Simulation summary

Ba₂CrNbO₆ (space group Fm3̄m, cubic)
functional: PET-OMat-S (machine-learned potential)
remark: not the ground state
GH: 94.22 GPa
Young's modulus (Voigt–Reuss–Hill average): 233.8 GPa
C11: 268.7 GPa
C12: 90.76 GPa
C44: 97.89 GPa
Poisson's ratio (Voigt–Reuss–Hill average): 0.240

NpSbSe (space group P4/nmm)
functional: PET-OMat-S (machine-learned potential)
GH: 42.51 GPa
Young's modulus (Voigt–Reuss–Hill average): 102.5 GPa
C11: 115.5 GPa
C12: 67.81 GPa
C13: 16.38 GPa
C33: 103.4 GPa

CoNi₃Mn₂ (space group P3m1, trigonal)
functional: MACE-MPA-0 (machine-learned potential)
GH: 82.79 GPa
Young's modulus (Voigt–Reuss–Hill average): 214.3 GPa
C11: 311.9 GPa
C12: 124.8 GPa
C13: 81.18 GPa
C33: 361.8 GPa

Mo₄VCo₅ (space group P4/mmm, tetragonal)
functional: MACE-MPA-0 (machine-learned potential)
GH: 81.73 GPa
Young's modulus (Voigt–Reuss–Hill average): 219.3 GPa
C11: 362.6 GPa
C12: 125.2 GPa
C13: 182.1 GPa
C33: 387.6 GPa